At the r²SCAN+rVV10//rev-vdW-DF2 level, the surface reaction CH3C(O)2CHC(C)O_ads → CH3C(O)2CHCO_ads + C_ads over Ir(100) (remark: the same calculation in rev-vdW-DF2 missed its lab check) shows a transition-state energy relative to the adsorbed reactant of 1.06 eV. At the r²SCAN+rVV10 level, wurtzite GaN co-doped with Ca (16.7% of cation sites) and Zr (16.7% of cation sites) (film orientation (0001), biaxial strain +2%, one Ga32Ca8Zr8N48 SQS, switching path: uniform, via layered hexagonal) (remark: this method missed its lab check; real films switch at far lower fields) shows an Ec,int from the path's maximum slope, forward direction of 21.3 MV/cm and an intrinsic Ec from the steepest slope of the path (backward) of 21.4 MV/cm. At the hybrid DFT (HSE06) level, Mg on Al's site next to N on O's site in alpha-Al2O3 (R-3c) (charge -1, spin 1/2, about C1 symmetry, nucleus: Al with 1 N at 1.86 Å and 5 O at 1.86 to 2.01 Å, 1.86 Å from the atom with the most spin) shows a ²⁷Al CQ of -9.26 MHz, a quadrupole asymmetry parameter of 0.27, a spin-up minus spin-down electron count in the atom's Voronoi cell of 0.000 electrons, a s contribution to the site's PAW-sphere spin magnetisation of -0.004 electrons, a p-orbital spin population in the atom's PAW sphere of -0.005 electrons and a d-projected spin magnetization within the atom's PAW sphere of 0.002 electrons. At the ωB97M-V/SMD//B3LYP-D4 level, the first transition state for acid hydrolysis with H3O⁺ of the Ge-O bond between Ge(OH)3 and OGe(OH)3 in a GeO2 cluster model, in water (no further explicit waters, etchant at 1 mol/L, associative path; at this point: Ge-O forms and H transfer) shows a Wiberg bond index (WBI) for the Ge-O bond to the departing group of 0.52, a net atomic charge of the germanium centre from intrinsic atomic orbitals of 1.80 e, an IAO charge q(O) of the leaving atom of -0.75 e and a forming-bond Ge–O Wiberg index of 0.17. According to LAK with a full core hole on r²SCAN geometries, an O atom (neighbours Ga at 1.84 Å (which has 4 O), Ga at 2.17 Å (5 O), In at 2.19 Å (7 O), In at 2.34 Å (5 O)) in indium gallium oxide (amorphous, 1 In per 2 Ga) (defect-free quenched model 4 in its rearranged, lower-energy state, convolved with a 1 eV broadening function, energy axis calibrated on the observed ZnO peak) (remark: such values missed their lab check; a learned potential made the glass) has a photon energy at which the O K-edge absorption cross section first reaches 0.25 Mb of 532.23 eV, an E_centroid (O K-edge XAS, 528–548 eV) of 538.43 eV, an O K-edge XAS peak position (1st of 2 peaks) of 534.0 eV and a photon energy of O K-edge absorption peak 2 of 2 of 538.1 eV. At the harmonic transition-state theory on RPBE//rev-vdW-DF2 level, CH2CC(ads) → CHCC(ads) + H(ads) on CoSi2(110) with mixed Co/Si termination shows a log10 k_fwd (s⁻¹) at 200 °C of 5.4, a log10 k_fwd (s⁻¹) at 300 °C of 6.8, a log10 k_fwd (s⁻¹) at 400 °C of 7.7 and a log10 of the reverse reaction rate per site in s⁻¹ at unit coverages and 300 °C of 7.9. According to harmonic transition-state theory on RPBE//rev-vdW-DF2, dissociation of adsorbed Al(CH3)F2 into Al(CH3)F* and F* on Al-terminated ZrAl3(110) (D0₂₃ structure) has a log10 k_fwd (s⁻¹) at 200 °C of 9.3, a log10 k_fwd (s⁻¹) at 300 °C of 10.0, a log10 k_fwd (s⁻¹) at 400 °C of 10.5, a log10 of the reverse reaction rate per site in s⁻¹ at unit coverages and 300 °C of 11.2 and a log10 γ at 300 °C, γ = reaction probability per gas-surface collision of 0.0. At the rev-vdW-DF2 level, outward diffusion of S at the Si-terminated PtSi(011) surface (axes b < a < c, 1.3 S atoms/nm², from its most stable site up to 2.37 Å deep to that on the surface) (remark: not checked against measurements; a host atom moved far off its site; metastable, as a structure with a displaced host atom lies lower; the saddle leads to a state with a displaced host atom) shows a ZPE-uncorrected overall barrier of 0.06 eV, a ΔE_ZPE (transition state minus initial state) of -0.02 eV and a frequency factor at 300 °C of 7.7e+12 s⁻¹. According to DD-PBE0, H interstitial in an amorphous In-Mg mixed oxide (In:Mg = 5:1 by moles of metal) (145-atom supercell, sample 2, EF at the CBM, referenced to ½H2) (remark: a learned potential made the glass; the activation energy is too high, to judge by measurements on In-Ga-Zn oxides) has an E_f + Em (lowest formation energy, long-range migration barrier), q = +1 of 0.28 eV. At the TASK level, O-vacancy defect near the interface of an amorphous HfO2 film on amorphous Al2O3 (a-HfO2 side, 0.9 Å from interface 1, local coordination 1 Al + 2 Hf) (remark: one site in one model; the defect moves or rebonds away from this site; not converged with the cell's size; a lower structure may be missing; the same calculation in HSE06 missed its lab check) shows a thermodynamic charge-state transition energy (+2/0) measured from the valence band top of amorphous HfO2 of 3.74 eV. At the r²SCAN with HSE06 band edges level, nitrogen at an interstitial site in ordered AlSb0.125As0.875 (F-43m) (atomically ordered alloy) (remark: a lower state may be missing) shows a ZPL for capture of a valence-band hole (initial charge state -3) of 1.04 eV, a Franck-Condon shift dFC for capture of a hole by a center of charge -3 of 0.07 eV and a full width at half maximum of the emission band at 300 K for hole capture at charge -3 of 0.14 eV. At the transition-state theory on RPBE//r²SCAN+rVV10 level, the reaction CH3* + H* → CH4(g) (recombinative desorption) at two bonded surface atoms (In-CH3 and N-H) on otherwise adsorbate-free InN(10-10) surface (in-plane supercell area 1.61 nm²) (remark: r2SCAN+rVV10 missed its lab check on barriers) shows a log k (base 10, s⁻¹), 400 °C of -3.6, a log k (base 10, s⁻¹), 550 °C of -0.6 and a log k (base 10, s⁻¹), 700 °C of 1.5.